crystal, space group, case, theory, remark, result
Cs2SiH6, Fm-3m, "neutral Cs monovacancy, 36-atom cell, from the pure elements", mBEEF, doubtful: it includes the strain energy of another functional's geometry, formation energy E_f 3.77 eV
TaSi2, P3212, "Sb dopant on a Ta site, 1 in 9", SCAN, doubtful: it includes the strain energy of another functional's geometry, energy of substitution 5.71 eV
SrMoNiP2, I-4m2, "neutral Mo-on-Ni antisite, 25-atom cell, from the pure elements", MACE-MPA-0 (machine-learned potential), -, formation energy E_f 0.65 eV
La5Rh2Bi, Fmmm, -, DFT-r2SCAN, -, cell parameter along the c axis 14.07 Å